fluorinated wurtzite ZnO(10-10), with 11.9 F per nm², surface Zn atom (bonded to O and 2 F, and to Cl of the adsorbate; 1.3 Å below the adsorbate-free surface's top heavy atom) beside reacted SiCl4 (split into Cl3Si (on O) and Cl (on Zn)), coverage 0.75 per nm² by r2SCAN ΔSCF on r2SCAN+rVV10 geometries (remark: its lab check passed, but had no case like this; the surface is metastable, as it has a lower form; its calibration, in a metal, may not carry over; other products may be lower) => BE(Zn 2p3/2) relative to E_vac of the surface prior to adsorption (single-line experimental calibration) 1028.68 eV